First-principles data

| Formula | Symmetry | Functional | Result |
|---|---|---|---|
| K2WBr2Cl4 | I4/m | r2SCAN+U+rVV10 | avg. Bader charge (K) 0.87 e; avg. Bader charge (W) 2.04 e; avg. Bader charge (Br) -0.62 e; avg. Bader charge (Cl) -0.63 e |
| Li2ScNpSe4 | P2/m | DFT-r2SCAN | formation energy -1.77 eV atom⁻¹ |
| RaCo3V2O8(OH)2 | R-3m | DFT-HSE06 | max abs(m) in Co atomic spheres 2.57 μB |
| Pt3Se4 | Fd-3m | DFT-r2SCAN | L* 79; CIELAB a* -5; CIELAB b* (+ yellow, − blue) 8; CIELAB chroma 9 |
| YRuGeSi | P21/m | DFT-r2SCAN | elastic constant C11 241 GPa; elastic constant C12 97.0 GPa; elastic constant C13 68.4 GPa; elastic constant C22 181 GPa; elastic constant C23 85.1 GPa; elastic constant C33 246 GPa |
| LiCdPaS4 | Imma | DFT-r2SCAN | computed direct gap E_g,dir with spin-orbit coupling included 1.39 eV |
| C34H20 | C2 | DFT-HSE06 | computed VBM–CBM gap 2.89 eV |
| Li2YScS4 | P2/m | r2SCAN+SOC | energy separation of the spin-split valence bands 0.00 meV; valence-band spin-splitting coefficient α 0.00 eV Å; spin splitting of the conduction band 0.00 meV; linear spin-splitting coefficient of the conduction band 0.00 eV Å |
| zinc hexafluorogermanate | R-3 | DFT-r2SCAN | F 2p orbital occupancy per atom 5.6; VBM-referenced center of mass of the occupied F 2p partial DOS -2.11 eV |
| La8PtCu2 | C2/m | DFT-r2SCAN | La 5d orbital occupancy per atom 2.3; band center ε_5d − E_F of occupied La states -1.34 eV; La 4f orbital occupancy per atom 0.1; band center ε_4f − E_F of occupied La states -1.23 eV; Pt 5d orbital occupancy per atom 8.9; band center ε_5d − E_F of occupied Pt states -3.54 eV |
| K2CdUS4 | P2/m | r2SCAN+rVV10 | effective valence band density of states (300 K) 2.1e+20 cm^-3; splitting between the top valence band and the next same-spin band 0.41 eV; depth of the opposite-spin valence-band top below the VBM 1.45 eV |
| ordered Sn0.5Ge0.5As | Ima2 | DFT-r2SCAN | elastic constant C11 167 GPa; elastic constant C12 44.3 GPa; elastic constant C13 23.2 GPa; elastic constant C22 165 GPa; elastic constant C23 20.5 GPa; elastic constant C33 98.5 GPa |
| Nb7Pt | R-3m | DFT-r2SCAN | optical dielectric constant (real part, 633 nm) -12; optical dielectric constant (imaginary part, 633 nm) 30 |
| Na2ZnSiS4 | I-4 | DFT-r2SCAN | electron effective mass in the ab plane 0.32 m_e; m_e*[001] 0.34 m_e |
| NiPtTe2 | R3m | r2SCAN+rVV10 | avg. Bader charge (Ni) 0.12 e; avg. Bader charge (Pt) -0.53 e; avg. Bader charge (Te) 0.21 e |
| FeCoSi | P-62m | DFT-r2SCAN | avg. Bader charge (Fe) 0.39 e; avg. Bader charge (Co) -0.51 e; avg. Bader charge (Si) 0.12 e |